Within rev-vdW-DF2 with HSE06 band edges, the Ag_i defect in rock-salt lead(II) sulfide (with the pure elements as reservoirs) (remark: a lower state may be missing; not checked against measurements) is found to have a midgap formation energy of 1.48 eV and a thermodynamically stable charge state at EF = E_VBM + Eg/2 of 1 e.

Within r2SCAN molecular dynamics, the recoil ejection of Br from the surface of Br/Cu(110) at a coverage of 8.4 atoms/nm² (kick along the outward normal to the Br atom, which has 5 Br-Cu bonds to the surface and lies 0.16 Å below the highest atom, 0.72 nm² cell at 0 K, one trajectory after a recoil of 3.157 eV) (remark: may be off, as the trajectory didn't conserve energy well) is found to have a Br kinetic energy perpendicular to the surface at 221.01 fs of 0.32 eV.